First-principles data

When RhVO4 (rhodium vanadate) [I4_1md] is calculated with DFT-r2SCAN, the ρ is 5.96 g/cm³, the formation energy with respect to competing phases is 24 meV per atom and the cohesive energy per atom is 5.41 eV/atom. When Nb2CuSi2 [Immm] is calculated with DFT-r2SCAN, the ρ is 7.00 g/cm³, the formation energy with respect to competing phases is 24 meV per atom, the cohesive energy per atom is 5.77 eV/atom and the density of states at the Fermi level is 0.42 per eV per atom. We ran DFT-r2SCAN on RuPtBe2 [Fm-3m] and found that its ρ is 11.96 g/cm³, its formation energy with respect to competing phases is 64 meV per atom, its cohesive energy per atom is 5.42 eV/atom and its density of states at the Fermi level is 0.65 per eV per atom. When L12 FeNi3 is calculated with DFT-r2SCAN, the ρ is 8.87 g/cm³, the formation energy with respect to competing phases is -29 meV per atom, the cohesive energy per atom is 4.79 eV/atom and the density of states at the Fermi level is 0.61 per eV per atom. We ran DFT-r2SCAN on LuTc2AlC [Cmcm] and found that its ρ is 8.95 g/cm³, its formation energy with respect to competing phases is 150 meV per atom, its cohesive energy per atom is 5.98 eV/atom and its density of states at the Fermi level is 0.47 per eV per atom. We ran DFT-r2SCAN on Zr2Ta2GaB6 [Cmmm] and found that its ρ is 9.34 g/cm³, its formation energy with respect to competing phases is 143 meV per atom, its cohesive energy per atom is 6.87 eV/atom and its density of states at the Fermi level is 0.38 per eV per atom. When Ba2TiO4 (barium orthotitanate) [I4/mmm] is calculated with DFT-r2SCAN, the ρ is 5.99 g/cm³, the formation energy with respect to competing phases is 17 meV per atom and the cohesive energy per atom is 6.13 eV/atom. When Ba2TiO4 (P21/c) is measured, the density is 5.3 g/cm³ (pycnometric). We ran DFT-r2SCAN on YHf7TaAl3 [P4mm] and found that its ρ is 10.79 g/cm³, its cohesive energy per atom is 5.78 eV/atom and its density of states at the Fermi level is 0.913 per eV per atom. We ran DFT-r2SCAN on KY4CoNi2C9 [Pmn2_1] and found that its ρ is 4.64 g/cm³, its formation energy with respect to competing phases is 79 meV per atom, its cohesive energy per atom is 6.17 eV/atom and its density of states at the Fermi level is 0.28 per eV per atom. When RaLaFe2O5 [Pmma] is calculated with DFT-r2SCAN, the ρ is 7.41 g/cm³ and the cohesive energy per atom is 5.70 eV/atom. When YHf2Zr6Al3 [P4mm] is calculated with DFT-r2SCAN, the ρ is 6.96 g/cm³, the formation energy with respect to competing phases is 64 meV per atom, the cohesive energy per atom is 5.39 eV/atom and the density of states at the Fermi level is 0.86 per eV per atom. We ran r2SCAN+rVV10 on B4C [P21/m] and found that its ρ is 2.55 g/cm³, its formation energy with respect to competing phases is -41 meV per atom and its cohesive energy per atom is 6.69 eV/atom. When B4C (R-3m) is measured, the density is 2.51 g/cm³ (over 99% pure) and the cohesive energy is 3020 kJ/mol. When Pb3BiGaZrTi2O12 [P42mc] is calculated with DFT-r2SCAN, the ρ is 7.98 g/cm³, the formation energy with respect to competing phases is 49 meV per atom and the cohesive energy per atom is 5.47 eV/atom. When Ca2Sm2MgMn4As4O4 [I4/mmm] is calculated with DFT-r2SCAN, the ρ is 5.66 g/cm³ and the formation energy with respect to competing phases is 26 meV per atom. When Sc5Co2Bi [P4/mmm] is calculated with DFT-r2SCAN, the ρ is 5.73 g/cm³, the formation energy with respect to competing phases is 5 meV per atom, the cohesive energy per atom is 4.38 eV/atom and the density of states at the Fermi level is 0.41 per eV per atom. We ran DFT-r2SCAN on palmierite-type Ba3Nb2O8 and found that its ρ is 5.32 g/cm³, its formation energy with respect to competing phases is 24 meV per atom and its cohesive energy per atom is 6.37 eV/atom.